Simulation summary

[r2SCAN+rVV10] Cl-terminated Si(100)-(2×1), one Cl per surface dimer atom, GeCl4 adsorbed, 1.18 nm² cell: shortest distance from the molecule's Cl to the surface's Cl = 3.55 Å